Simulation summary

## ordered ZrSe₁.₅Te₀.₅, two-dimensional crystal
DFT (PBEsol) results
electron affinity (EA): 5.50 eV

## phosphorus, two-dimensional crystal
DFT (PBEsol) results
electron affinity (EA): 4.31 eV

## ordered WS₀.₅Se₁.₅, two-dimensional crystal, -0.8% in-plane uniaxial strain perpendicular to the shortest lattice vector
HSE06@PBE results
remark: doubtful
electron affinity (EA): 3.44 eV

## Al₅InTe₃Se₃, two-dimensional crystal
DFT-LDA results
remark: doubtful
electron affinity (EA): 3.75 eV

## ordered Ge₀.₅Sn₀.₅SSe, two-dimensional crystal, +1.2% uniaxial strain along the shortest lattice vector
r2SCAN meta-GGA results
electron affinity (EA): 5.62 eV

## H₂ZnO₂, two-dimensional crystal, +0.5% equibiaxial in-plane strain
HSE06 hybrid DFT results
electron affinity (EA): 1.14 eV

## CdZnF4, sheet
PBE+SOC results
electron affinity (EA): 4.69 eV

## SrBrI, two-dimensional crystal
HSE06@PBE results
remark: doubtful
electron affinity (EA): 1.84 eV